trigonal Sr₃Mn₂RhO₉ [P3̄m1, No. 164] by r²SCAN+U (remark: metallic, and in good metals electrons carry most of the heat) -> bulk over shear modulus 1.50, longitudinal sound speed 7.10 km/s, transverse sound speed 4.22 km/s, mean sound speed 4.67 km/s, Debye temperature 616 K, minimum lattice thermal conductivity 1.7 W/(m K)
Rb3Mn2Br7 [I4/mmm] by r²SCAN+U+rVV10 -> bulk over shear modulus 2.38, longitudinal sound speed 3.07 km/s, transverse sound speed 1.59 km/s, mean sound speed 1.78 km/s, Debye temperature 167 K, minimum lattice thermal conductivity 0.34 W/(m K)
tetragonal BaMn₂Sn₂ [I4/mmm, No. 139] by r²SCAN (remark: metallic, and in good metals electrons carry most of the heat) -> bulk over shear modulus 1.59, longitudinal sound speed 3.84 km/s, transverse sound speed 2.25 km/s, mean sound speed 2.49 km/s, Debye temperature 249 K, minimum lattice thermal conductivity 0.52 W/(m K)
SrMg2V2O8 [I41cd] by r²SCAN -> bulk over shear modulus 1.76, longitudinal sound speed 6.43 km/s, transverse sound speed 3.65 km/s, mean sound speed 4.06 km/s, Debye temperature 526 K, minimum lattice thermal conductivity 1.4 W/(m K)
Sr2Rh4GaSn3 [P-4m2] by r²SCAN (remark: metallic, and in good metals electrons carry most of the heat) -> bulk over shear modulus 3.35, longitudinal sound speed 4.24 km/s, transverse sound speed 1.96 km/s, mean sound speed 2.21 km/s, Debye temperature 236 K, minimum lattice thermal conductivity 0.59 W/(m K)
orthorhombic YbPtAl [Pnma, No. 62] by r²SCAN (remark: metallic, and in good metals electrons carry most of the heat) -> bulk over shear modulus 2.88, longitudinal sound speed 3.70 km/s, transverse sound speed 1.80 km/s, mean sound speed 2.03 km/s, Debye temperature 225 K, minimum lattice thermal conductivity 0.56 W/(m K)
Rh3Se8 [R-3] by r²SCAN (remark: metallic, and in good metals electrons carry most of the heat) -> bulk over shear modulus 1.62, longitudinal sound speed 4.72 km/s, transverse sound speed 2.75 km/s, mean sound speed 3.05 km/s, Debye temperature 335 K, minimum lattice thermal conductivity 0.78 W/(m K)
orthorhombic BaSn₄ [Cmcm, No. 63] by r²SCAN (remark: metallic, and in good metals electrons carry most of the heat) -> bulk over shear modulus 2.16, longitudinal sound speed 3.21 km/s, transverse sound speed 1.72 km/s, mean sound speed 1.92 km/s, Debye temperature 182 K, minimum lattice thermal conductivity 0.38 W/(m K)
orthorhombic CaYRh₂Ga [Imm2, No. 44] by r²SCAN (remark: metallic, and in good metals electrons carry most of the heat) -> bulk over shear modulus 2.64, longitudinal sound speed 4.68 km/s, transverse sound speed 2.35 km/s, mean sound speed 2.63 km/s, Debye temperature 288 K, minimum lattice thermal conductivity 0.71 W/(m K)
orthorhombic Ca₃Zn₃Ga₂ [Cmcm, No. 63] by r²SCAN (remark: metallic, and in good metals electrons carry most of the heat) -> bulk over shear modulus 1.62, longitudinal sound speed 4.51 km/s, transverse sound speed 2.62 km/s, mean sound speed 2.91 km/s, Debye temperature 309 K, minimum lattice thermal conductivity 0.69 W/(m K)
Td-NbIrTe4 [Pmn21] by r²SCAN+rVV10 (remark: metallic, and in good metals electrons carry most of the heat) -> bulk over shear modulus 1.99, longitudinal sound speed 2.84 km/s, transverse sound speed 1.56 km/s, mean sound speed 1.74 km/s, Debye temperature 173 K, minimum lattice thermal conductivity 0.37 W/(m K)
monoclinic Ba₃In₃Al [C2/m, No. 12] by r²SCAN (remark: metallic, and in good metals electrons carry most of the heat) -> bulk over shear modulus 1.86, longitudinal sound speed 3.02 km/s, transverse sound speed 1.69 km/s, mean sound speed 1.88 km/s, Debye temperature 169 K, minimum lattice thermal conductivity 0.32 W/(m K)
monoclinic BaMo₂O₃(PO₄)(P₂O₇) [Cc, No. 9] by r²SCAN+U -> bulk over shear modulus 1.49, longitudinal sound speed 5.29 km/s, transverse sound speed 3.14 km/s, mean sound speed 3.48 km/s, Debye temperature 434 K, minimum lattice thermal conductivity 1.1 W/(m K)
tetragonal CaRuPdGe₂ [I4̄m2, No. 119] by r²SCAN (remark: metallic, and in good metals electrons carry most of the heat) -> bulk over shear modulus 1.81, longitudinal sound speed 5.14 km/s, transverse sound speed 2.90 km/s, mean sound speed 3.22 km/s, Debye temperature 365 K, minimum lattice thermal conductivity 0.88 W/(m K)
tetragonal Mg₂Zr₂NiPtZn₂ [P4̄m2, No. 115] by r²SCAN (remark: metallic, and in good metals electrons carry most of the heat) -> bulk over shear modulus 2.44, longitudinal sound speed 4.87 km/s, transverse sound speed 2.51 km/s, mean sound speed 2.81 km/s, Debye temperature 328 K, minimum lattice thermal conductivity 0.84 W/(m K)
trigonal MgBe₂N₂ [P3̄m1, No. 164] by r²SCAN -> bulk over shear modulus 1.09, longitudinal sound speed 12.0 km/s, transverse sound speed 7.68 km/s, mean sound speed 8.44 km/s, Debye temperature 1279 K, minimum lattice thermal conductivity 3.9 W/(m K)
ε-Fe₂N [P3̄1m, No. 162] by r²SCAN (remark: metallic, and in good metals electrons carry most of the heat) -> bulk over shear modulus 1.93, longitudinal sound speed 6.47 km/s, transverse sound speed 3.58 km/s, mean sound speed 3.99 km/s, Debye temperature 550 K, minimum lattice thermal conductivity 1.6 W/(m K)
CaNi3CuB [P6/mmm] by r²SCAN (remark: metallic, and in good metals electrons carry most of the heat) -> bulk over shear modulus 2.02, longitudinal sound speed 5.96 km/s, transverse sound speed 3.25 km/s, mean sound speed 3.63 km/s, Debye temperature 466 K, minimum lattice thermal conductivity 1.3 W/(m K)
orthorhombic TlCuZrSe₂S [Cmcm, No. 63] by r²SCAN -> bulk over shear modulus 1.60, longitudinal sound speed 3.51 km/s, transverse sound speed 2.05 km/s, mean sound speed 2.28 km/s, Debye temperature 238 K, minimum lattice thermal conductivity 0.52 W/(m K)
hexagonal Hf₃Ru₃GeAs₂ [P6̄2m, No. 189] by r²SCAN (remark: metallic, and in good metals electrons carry most of the heat) -> bulk over shear modulus 2.25, longitudinal sound speed 5.24 km/s, transverse sound speed 2.77 km/s, mean sound speed 3.09 km/s, Debye temperature 365 K, minimum lattice thermal conductivity 0.94 W/(m K)
Sc2Pd3Si [P63/mmc] by r²SCAN (remark: metallic, and in good metals electrons carry most of the heat) -> bulk over shear modulus 2.38, longitudinal sound speed 5.60 km/s, transverse sound speed 2.91 km/s, mean sound speed 3.25 km/s, Debye temperature 381 K, minimum lattice thermal conductivity 0.98 W/(m K)
rhombohedral Mg₄ZnTa₃N₈ [R3̄m, No. 166] by r²SCAN (remark: metallic, and in good metals electrons carry most of the heat) -> bulk over shear modulus 1.51, longitudinal sound speed 7.03 km/s, transverse sound speed 4.17 km/s, mean sound speed 4.62 km/s, Debye temperature 630 K, minimum lattice thermal conductivity 1.8 W/(m K)
tetragonal Fe₄Al₂C [I4₁/amd, No. 141] by r²SCAN (remark: metallic, and in good metals electrons carry most of the heat) -> bulk over shear modulus 1.82, longitudinal sound speed 6.67 km/s, transverse sound speed 3.76 km/s, mean sound speed 4.18 km/s, Debye temperature 555 K, minimum lattice thermal conductivity 1.6 W/(m K)
AgScZrS4 [Imma] by r²SCAN -> bulk over shear modulus 2.94, longitudinal sound speed 5.23 km/s, transverse sound speed 2.53 km/s, mean sound speed 2.84 km/s, Debye temperature 301 K, minimum lattice thermal conductivity 0.73 W/(m K)